When LaYNi4 [P4/nmm] is calculated with r2SCAN meta-GGA, the density ρ is 7.31 g/cm3, the decomposition energy ΔE_d (compound minus competing phases) is 63 meV/atom, the cohesive energy (E_coh) is 4.71 eV/atom and the electronic density of states at the Fermi level N(E_F) is 0.49 per eV per atom. We ran r2SCAN meta-GGA on the (111) face of Os2LaB2 [Fddd, orthorhombic] (remark: on (111), with the saddle 0.16 eV below the gas) and found that its r2SCAN E_act for surface dissociation of N2 (gas-phase initial state) is 0.00 eV. We ran r2SCAN meta-GGA on Ta2AlLi7O10 [P-1, triclinic] and found that its calculated E_g (direct) is 4.96 eV. When Pb in Ag at 750 °C and −0.8 GPa is calculated with PBEsol barriers and modes in the five-frequency model (remark: positive pressure is hydrostatic tension), the log10 of the impurity diffusion coefficient in cm² s⁻¹ is -9.787. When CdTaF7 [Cmcm] is calculated with r2SCAN meta-GGA, the volume is 16.9 Å³/atom. When RhCaSi [P2_1/c, monoclinic] is calculated with r2SCAN meta-GGA, the density ρ is 4.95 g/cm3, the decomposition energy ΔE_d (compound minus competing phases) is 50 meV/atom, the cohesive energy (E_coh) is 4.92 eV/atom and the electronic density of states at the Fermi level N(E_F) is 0.31 per eV per atom. We ran r2SCAN+rVV10 on double perovskite AgTlCs2Cl6 and found that its volume is 29.0 Å³/atom. We ran PBEsol on Si: silicon with 2 C, 1 N and 1 H added, and 1 Si removed, structure 5289f4 and found that its energy change from the start is 0.54 eV. When the (100) surface of PdAu [Pmma] is calculated with r2SCAN meta-GGA, the electron work function is 5.29 eV. We ran r2SCAN meta-GGA on Heusler InCu2Tb (remark: 4f moments left out) and found that its net spin moment is 0.00 μ_B/atom. We ran DFT (PBEsol) on the Si(111) surface with 2/3 ML H and 1/3 ML SH (remark: counted from the hydrogen-terminated face) and found that its surface stress change Δτ is 0.109 N/m. We ran r2SCAN (Freysoldt) on fourfold vacancy beside Sc in polar HfO2 at Δμ(O) = −3 eV and found that its E_relax for the first trapped electron is 1.11 eV, its first-electron optical trap depth is 3.14 eV, its effective Hubbard U of the defect is 0.345 eV and its E_binding is 0.613 eV. We ran r2SCAN, averaged at 300 K on BiI2O6Br [C2, monoclinic] and found that its mean hole effective mass m_h* is 1.71 m_0. When Sn2ScAgS6 [C2/m, monoclinic] is calculated with DFT (PBEsol), the formation energy from the elements is -0.73 eV/atom. We ran band alignment (HSE06, as a correction to r2SCAN+rVV10) on the (110) face of InZnIO6 [P4_2nm, tetragonal] (against: water) and found that its HSE06 driving force for photocatalytic H₂ evolution at pH 7 is -2.94 eV, its E(O₂/H₂O) − E_V (HSE06, pH 7) is 4.16 eV and its lower of the HSE06 driving forces for hydrogen and oxygen evolution at pH 7 is -2.94 eV. When the (107) surface of Mg4PdPt4 [I4/mmm] is calculated with r2SCAN meta-GGA, the specific surface energy is 1.45 J/m^2. We ran r2SCAN+U, scaled to measurement on TaGa3Sr3Si2O14 [P321, trigonal] and found that its Mn⁴⁺ ²E emission energy (r2SCAN+U) is 1.85 eV. We ran DFT (PBE) on Au7Pt3Ba8Cs2 [Amm2, orthorhombic] and found that its formation energy from the elements is -0.66 eV/atom. When Ir3Ru5B4 [R3m, rhombohedral] is calculated with r2SCAN meta-GGA, the net spin moment is 0.00 μ_B/atom. When NV⁻ in 3C-SiC with cap Ge, 1.3% ¹³C and 3.3% ²⁹Si is calculated with r2SCAN hyperfine tensors, the average number of nuclear-spin memories per center is 0.629. When SrRhGe3 [I4mm] is calculated with r2SCAN meta-GGA, the volume is 20.1 Å³/atom. We ran r2SCAN+rVV10 on ZnBa2Cl6 [Pc, monoclinic] and found that its volume is 26.8 Å³/atom. When CuBiO2 [C2/c, monoclinic] is calculated with r2SCAN+rVV10, the density ρ is 7.42 g/cm3, the decomposition energy ΔE_d (compound minus competing phases) is 142 meV/atom and the cohesive energy (E_coh) is 4.02 eV/atom. When NaAs4O6I [P6/mmm] is calculated with r2SCAN+rVV10, the density ρ is 4.26 g/cm3, the decomposition energy ΔE_d (compound minus competing phases) is 26 meV/atom and the cohesive energy (E_coh) is 3.98 eV/atom.